* Mg2GeBr6 (P-31m, #162): r2SCAN+rVV10 mean electron mass 0.82 m_e
* elpasolite Cs2NaBiF6 (Fm-3m): r2SCAN electrons per atom (filled shells, F 2p) 5.7, band centre from the valence band top (filled shells, F 2p) -2.44 eV
* Er2CoGa8 (P4/mmm, #123): r2SCAN mean Bader charge (Er) 1.39 e, mean Bader charge (Co) -0.57 e, mean Bader charge (Ga) -0.28 e
* half-Heusler MnPdSb (F-43m): r2SCAN bulk modulus 103 GPa
* Ni3Al2Si (Cmmm, #65): r2SCAN colour CIELAB (L*) 75, colour CIELAB (a*) 0.00, colour CIELAB (b*) 2, colour CIELAB (C*) 2
* NaRhF4 (P2_1/c, #14): r2SCAN energy above hull 0.0 meV/atom, cohesive energy 3.91 eV/atom, density 4.36 g/cm³
* CoAsO4 (I41md): r2SCAN+U bulk over shear modulus 1.95, longitudinal sound speed 8.22 km/s, transverse sound speed 4.53 km/s, mean sound speed 5.05 km/s, Debye temperature 725 K, minimum lattice thermal conductivity 2.2 W/(m K)
* C17H12FNO3 (P2_1, #4): r2SCAN+rVV10 mean electron mass 8.50 m_e
* KAuGeS3 (P2_1/c, #14): r2SCAN+rVV10 shifted to the HSE06 gap refractive index at 589 nm (along c) 2.35, refractive index at 589 nm (along b) 2.37, refractive index at 589 nm (perpendicular to the bc plane) 2.62
* SrAgBiCl6 (P-31c, #163): r2SCAN+rVV10 energy of formation -1.62 eV/atom
* Rb2NpO2F4 (C2/m, #12): r2SCAN+U magnetisation 0.072 T
* FeAuCl5 (P-1, #2): HSE06 calculated least direct gap 0.65 eV
* ZrPdGa2 (Pnma, #62): r2SCAN nearest neighbours (Pd–Ga) 2.54 Å, nearest neighbours (Zr–Ga) 2.85 Å
* whewellite (CaC2O4·H2O): r2SCAN+rVV10 shifted to the HSE06 gap refractive index at long wavelengths 1.60, electronic permittivity 2.56, refractive index at 589 nm 1.62, birefringence at long wavelengths 0.160, birefringence at 589 nm 0.171, Abbe number 52; vs measured: refractive index 1.489 (whewellite, at 589 nm, least principal value)
* K3Mg2PaSe6 (C2/m, #12): HSE06 calculated band gap 2.87 eV
* Ca2RhAgC (P4/mmm): r2SCAN mean Bader charge (Ca) 1.40 e, mean Bader charge (Rh) -0.54 e, mean Bader charge (Ag) -0.98 e, mean Bader charge (C) -1.30 e